Simulation summary

r2SCAN gives PtNi8Co4 in C2/m an occupation n_3d per Co atom of 7.7, a band center ε_3d − EF of occupied Co states of -2.92 eV, an occupation n_3d per Ni atom of 8.8, a band center ε_3d − EF of occupied Ni states of -2.37 eV, an occupation n_5d per Pt atom of 9.0 and a band center ε_5d − EF of occupied Pt states of -4.26 eV. r2SCAN gives BaYCuO3 in Cmcm (remark: elastically unstable) an elastic stiffness constant C44 of -6.8 GPa, an elastic stiffness constant C55 of 39.7 GPa and an elastic stiffness constant C66 of 24.2 GPa. r2SCAN predicts that In5AgSc2 in Pbam has a width of the photon-energy range with hyperbolic dispersion of 0.00 eV and an avg. Im ε_inter for λ from 800 to 2500 nm of 39. r2SCAN gives Yb2Pd2In in P4/mbm a principal EFG component Vzz at the Pd site of 9.63 ×10²¹ V/m², a ηQ(Pd) of 0.22, a magnitude of the Pd quadrupole coupling constant of 154 MHz, a position of the highest-frequency peak in the palladium NQR spectrum of 45.6 MHz, a principal EFG component Vzz at the In site of 9.21 ×10²¹ V/m² and a ηQ(In) of 0.00. r2SCAN gives In2Hf6S in Fm-3m an average Bader charge of Hf of 0.66 e, an average Bader charge of In of -1.00 e and an average Bader charge of S of -1.98 e. r2SCAN gives RhLa2Si2 in C2/m a density of states at the Fermi level of 0.79 per eV per atom. r2SCAN gives GaRuSr in P4/nmm an occupation n_4d per Ru atom of 7.7, a band center ε_4d − EF of occupied Ru states of -1.65 eV, an occupation n_4s per Ga atom of 1.3, a band center ε_4s − EF of occupied Ga states of -6.45 eV, an occupation n_4p per Ga atom of 2.4 and a band center ε_4p − EF of occupied Ga states of -2.31 eV. r2SCAN gives Al4Ag3MgBa2 in P-4m2 a bulk modulus K of 51 GPa. r2SCAN predicts that RhNi2S4 in P-1 has a density of states at the Fermi level of 0.30 per eV per atom. r2SCAN gives LaGaSi in Pmma (remark: metallic, and in good metals electrons carry most of the heat) a bulk/shear modulus ratio of 1.42, a longitudinal sound velocity of 5.18 km s⁻¹, a vt of 3.12 km s⁻¹, an average speed of sound of 3.45 km s⁻¹, a characteristic Debye temperature Θ of 364 K and a minimal lattice thermal conductivity (k_min) of 0.80 W/(m·K). r2SCAN+rVV10 gives Cs3Ta2OCl10 in I4/mmm a calculated energy band gap of 0.14 eV. r2SCAN predicts that AlNi4Sc5 in P4/mmm has a CIELAB lightness L* of 69, a redness (a*) of 2, a CIE b* of 0.00 and a C*ab of 2.